First-principles data

RPBE predicts that S at the Σ5 (001) twist grain boundary in fcc Cu (area per solute atom of 0.64 nm²) (remark: the same calculation in r2SCAN missed its lab check) has an E$_{seg}$,min (from a bulk Cu substitutional site, negative if bound) of -0.58 eV.